Calculated properties

Within GGA-PBE, Ba4HfO6 (R-3c) (on the lattice of Sr4HfO6) is found to have a mean nearest-neighbour distance of 2.286 Å and a mean radius of the first coordination shell around the barium site of 2.689 Å.
Within GGA-PBEsol, HfSiO₄ (C222₁) (constrained to the GeSiO₄ lattice) is found to have a mean nearest-neighbour distance of 1.681 Å and a ⟨d⟩ from the Hf site to its 4 NNs of 1.936 Å.
BaSrTi2O6 (P4/mmm) (+2.4% biaxial strain in the (100) plane, other dimensions held) was studied in GGA-PBEsol, where its mean nearest-neighbour distance equals 2.151 Å, its minimum first-shell coordination distance d_min of Ti equals 1.967 Å and its longest Ti bond length in the first coordination shell equals 2.054 Å.
Hf₃Nb₂Te₁₀ (P-3m1) (constrained to the Hf₃V₂Te₁₀ lattice) was studied in PBE+D3(BJ), where its mean nearest-neighbour distance equals 2.829 Å and its ⟨d⟩ from the Nb site to its 6 NNs equals 2.803 Å.
InGa3N4 (P-6m2) (on the lattice of InAl3N4) was studied in GGA-PBE, where its mean nearest-neighbour distance equals 1.998 Å and its mean radius of the first coordination shell around the gallium site equals 2.034 Å.
Within GGA-PBEsol, CuAlO₂ (Pna2₁) ((010) in-plane biaxial strain of +3%, no out-of-plane cell relaxation) is found to have a mean nearest-neighbour distance of 1.837 Å, a minimum first-shell coordination distance d_min of Al of 1.792 Å and a longest Al bond length in the first coordination shell of 1.806 Å.
Within GGA-PBEsol, PbSrHfZrO₆ (F-43m) (constrained to the BaSrHfZrO₆ lattice) is found to have a mean nearest-neighbour distance of 2.241 Å and a ⟨d⟩ from the Pb site to its 12 NNs of 2.932 Å.
Within GGA-PBEsol, YScAlN3 (P3m1) (-2.4% biaxial strain in the (10-10) plane, other dimensions held) is found to have a mean nearest-neighbour distance of 2.162 Å, a minimum first-shell coordination distance d_min of Al of 2.089 Å and a longest Al bond length in the first coordination shell of 2.159 Å.
Ga₅AlP₆ (C222) ((001) in-plane biaxial strain of +2.4%, no out-of-plane cell relaxation) was studied in r²SCAN, where its mean nearest-neighbour distance equals 2.400 Å, its minimum first-shell coordination distance d_min of Ga equals 2.399 Å and its longest Ga bond length in the first coordination shell equals 2.402 Å.
Within GGA-PBEsol, MoFeNi₂ (Pmmm) ((001) in-plane biaxial strain of +3%, no out-of-plane cell relaxation) is found to have a mean nearest-neighbour distance of 2.478 Å, a minimum first-shell coordination distance d_min of Fe of 2.506 Å and a longest Fe bond length in the first coordination shell of 2.619 Å.
Al₂AsSb (R3m) (+1.5% shear, axes [1-100] and [0001]) was studied in LDA, where its mean nearest-neighbour distance equals 2.501 Å, its minimum first-shell coordination distance d_min of Al equals 2.450 Å and its longest Al bond length in the first coordination shell equals 2.645 Å.
Al₃Ga₃N₄As₂ (P3m1) ((0001) in-plane biaxial strain of +2.4%, no out-of-plane cell relaxation) was studied in GGA-PBEsol, where its mean nearest-neighbour distance equals 2.015 Å, its minimum first-shell coordination distance d_min of As equals 2.339 Å and its longest As bond length in the first coordination shell equals 2.512 Å.